Simulation summary

## Bi$_{6}$O$_{12}$W (R$\bar{3}$, #148)
r2SCAN+rVV10 results
mean electron effective mass: 1.12 m_e